Computed values

RbK2I3 [P-3m1], (10-10) surface, 13.1 Å film by HSE03 => ionisation energy 5.24 eV
AsITe [P21/m] by DSH => calculated largest spacing between adjacent energy levels near the Fermi level 1.265 eV, calculated occupied-unoccupied gap 1.265 eV
In3Pd2 [P-3m1], Ca on the In site (Ca(In)) (11-fold site), 1 out of 18 by r2SCAN+SOC (remark: doubtful: it includes the strain energy of another functional's geometry) => energy of substitution -0.28 eV
AlO3V(100) slab [P21/m], film thickness 4.9 Å by GGA-PBEsol (remark: not the ground state) => net magnetization 0.40 Bohr magnetons per atom
Ga3NP2(100) slab [I-4m2], film thickness 3.6 Å by HSEsol => calculated E_g 1.95 eV
TaTe6Zr2 [C2/m], freestanding sheet, 1-layer slab by r2SCAN+D3(BJ) => energy of cleavage 0.40 J/m2
MgMnPd6 [I4mm], neutral Mn on the Mg site (Mn(Mg)), periodic cell with 32 atoms by HSE12s => maximum spin magnetic moment on a single atom 4.604 Bohr magnetons
Bi2Hf3VZr3 [P31m], Ti on the Zr site (Ti(Zr)), 1 out of 9 by r2SCAN+SOC (remark: doubtful: it includes the strain energy of another functional's geometry) => energy of substitution 0.58 eV
Sc2SeTe [P-6m2], neutral He in an interstitial position (He(i)), 36-atom supercell, elemental reference states by MS0 (remark: doubtful: it includes the strain energy of another functional's geometry) => E_f 1.48 eV
CdHgMgTe3 [Cm], Cu on the Hg site (Cu(Hg)), 1 out of 6 by r2SCAN+SOC (remark: doubtful: it includes the strain energy of another functional's geometry) => energy of substitution 0.76 eV
C2MoTa3 [P3m1] by LDA => DOS within ~0.4 eV of E_F 0.344 states/eV per atom
RbWCl6 [R-3m], (11-20) surface, 9.5 Å film by HSE => DOS within ~0.2 eV of E_F 0.650 states/eV per atom
Co4Ge6Ti, (100)-oriented slab, thickness t ≈ 9 Å (ordered-cell indices), Pd substitution at the outermost Co sites by GGA-PBEsol => work function φ 4.63 eV
NiRh(100) slab [I41/amd], film thickness 9.0 Å by r²SCAN (remark: doubtful: a missing or small moment may come from starting with too little spin, or none) => DOS within ~0.2 eV of E_F 1.778 states/eV per atom
RbCaH6N3 [C2/c], neutral N vacancy (4-fold site), 44-atom cell, from the pure elements by GGA-PBEsol => E_f 2.52 eV
S4SnV(001) slab [P21/c], film thickness 6.2 Å by HSE12 => net magnetization 0.17 Bohr magnetons per atom
RuTa, (010)-oriented slab, ~10 Å thick, outermost Ru replaced by Cu by HSE => calculated E_g 0.00 eV
IrTi4Zr [C2/m], Hf on the Ti site (Hf(Ti)) (13-fold site), 1 out of 24 by GGA-PBEsol => DOS within ~0.4 eV of E_F 1.216 states/eV per atom
Sr3SiO5 [I4/mcm], Pb substituting for Sr (10-fold site), 1 in 12 by r²SCAN => calculated largest spacing between adjacent energy levels near the Fermi level 4.049 eV, calculated occupied-unoccupied gap 4.049 eV
WC-type TeZr, S on the Te site (S(Te)), 1 out of 18 by optB88-vdW => DOS within ~0.4 eV of E_F 0.299 states/eV per atom
ScZr3Sn2 [P-4m2], Si substituting for Sn, 1 in 8 by HSE => energy of substitution -0.41 eV
CNiO5 [P1], freestanding sheet, 1-layer slab by rVV10 (remark: doubtful: the run may have ended in a false, metastable or unconverged electronic or spin state) => electron affinity (EA) 6.27 eV
YAuBi2 [P4/mmm], neutral Y-on-Bi antisite, 32-atom cell, from the pure elements by HSE (remark: doubtful: it includes the strain energy of another functional's geometry) => E_f -1.78 eV
MoPd4W [P4/mmm] by GGA-PBEsol => volume 14.7 Å^3/atom
Ag2Fr2HfSe4 [C2], Pt on the Ag site (Pt(Ag)) (site 1 of 2), 1 out of 8 by r²SCAN => total spin moment per cell 1 Bohr magnetons, maximum spin magnetic moment on a single atom 0.461 Bohr magnetons
FeCoPtNi [R3m], (11-20) surface, 5.2 Å film by GGA-PBEsol => average nearest-neighbour interatomic distance 2.377 Å, film thickness t from the outermost nuclear positions 4.071 Å, shortest interatomic distance 2.278 Å
InNi2Y [P63/mmc] by rMS-RPBEl (remark: doubtful: it includes the strain energy of another functional's geometry) => formation energy -0.40 eV atom⁻¹
AuHfN(100) slab [I4/mmm], film thickness 7.7 Å by mBEEF => work function φ 3.94 eV
ScPd4ZnInGa [Immm] by optB88-vdW (remark: doubtful: it includes the strain energy of another functional's geometry) => ScPd4ZnGa2–ScPd4ZnIn2 mixing energy (Immm endmembers as reference) 4.906 meV/atom
SrMoGeO5 [C2/c], neutral O vacancy (site 1 of 3), 32-atom cell by GGA-PBEsol => total spin moment per cell 9.995 Bohr magnetons, maximum spin magnetic moment on a single atom 1.529 Bohr magnetons
As4Ca3Cu2Ni2 [P-3m1], neutral vacant Cu site (Va(Cu)), periodic cell with 33 atoms by r²SCAN => average nearest-neighbor outward relaxation at the defect site -0.033 Å, largest host-atom relaxation distance 0.109 Å
CuIn4Pt2 [R-3m] by GGA-PBEsol => DOS within ~0.2 eV of E_F 0.437 states/eV per atom, isotropic shear modulus μ (Hill approximation) 20.14 GPa, Hill-averaged Young's modulus 56.49 GPa, elastic modulus C11 107.1 GPa, elastic modulus C12 85.84 GPa, elastic modulus C13 85.15 GPa